Simulation summary

Formula, Symmetry, Functional, Result
MnP4O11, No. 14, r2SCAN+U, "number of 3d electrons per manganese atom in filled states 5.1; manganese 3d band centre (filled states only, valence band top at zero) -1.52 eV; number of 3p electrons per phosphorus atom in filled states 1.0; phosphorus 3p band centre (filled states only, valence band top at zero) -7.26 eV; number of 2p electrons per oxygen atom in filled states 4.8; oxygen 2p band centre (filled states only, valence band top at zero) -4.70 eV"
Sc8CO3N3, R-3m, DFT-r2SCAN, number of 3d electrons per scandium atom in filled states 1.6; mean energy of the filled scandium 3d states measured from the Fermi level -3.47 eV; number of 2p electrons per carbon atom in filled states 3.4; mean energy of the filled carbon 2p states measured from the Fermi level -2.90 eV; number of 2p electrons per oxygen atom in filled states 5.0; mean energy of the filled oxygen 2p states measured from the Fermi level -6.35 eV
La3GdO, Pm-3m, r2SCAN+rVV10, number of 4f electrons per gadolinium atom in filled states 7.0; mean energy of the filled gadolinium 4f states measured from the Fermi level -5.40 eV; number of 2p electrons per oxygen atom in filled states 4.7; mean energy of the filled oxygen 2p states measured from the Fermi level -4.81 eV
CsLiSnS2, No. 12, r2SCAN+rVV10, "number of 5p electrons per cesium atom in filled states 6.0; cesium 5p band centre (filled states only, valence band top at zero) -8.59 eV; number of 5s electrons per tin atom in filled states 1.6; tin 5s band centre (filled states only, valence band top at zero) -5.72 eV; number of 5p electrons per tin atom in filled states 2.0; number of 3p electrons per sulfur atom in filled states 5.0"